{"compound": "the gas-phase dissociation i-C3F7OCH3⁺ → CF3CF(O)CF3 + CH3⁺", "system": "parent molecule: heptafluoroisopropyl methyl ether", "method": "ωB97M-V//ωB97X-D3(BJ)", "remark": "not checked against measurements", "dissociation energy at 0 K [eV]": 2.58}
{"compound": "substitutional Y on the Ti site in amorphous Ti₄₂C₁₇N₄₁", "system": "averaged over sites", "method": "RPBE on r2SCAN geometries", "remark": "not checked against measurements; a learned potential made the glass; some hops end in hardly any well; sites were chosen for an easy hop of the host's atom", "barrier to hop into a neighbouring Ti vacancy [eV]": 0.61}
{"compound": "α-quartz silica", "space_group": "P3₂21", "system": "Hf_{Si}-Hᵢ pair, charge 0, spin 1/2, about C1 symmetry, nucleus: Si with 4 O at 1.60 to 1.62 Å, 3.7 Å from the atom with the most spin", "method": "PBEsol on HSE06 geometries", "remark": "this charge is never the stable one; the isotropic part lacks core polarization", "isotropic ²⁹Si hyperfine coupling a [MHz]": -7.78, "axial ²⁹Si hyperfine coupling b (A∥ = a + 2b) [MHz]": -0.93}
{"compound": "cubic gold", "space_group": "Fm-3m", "system": "under (111)[-1-12] shear, all other stress components relaxed", "method": "DFT (r2SCAN)", "remark": "past the first instability in r2SCAN", "stiffness of the softest long-wavelength acoustic wave (at 10.5% shear strain) [GPa]": -2.0, "stiffness of the softest long-wavelength acoustic wave (at 12.2% shear strain) [GPa]": -3.7}